Calculated properties

GdIr9Ge2 [I4_1/amd] | PBE+U | enthalpy of formation -0.14 eV/atom
epsilon-Ag2V4O11 | PBE (remark: doubtful) | directionally averaged hole effective mass (harmonic mean) 1.988 m₀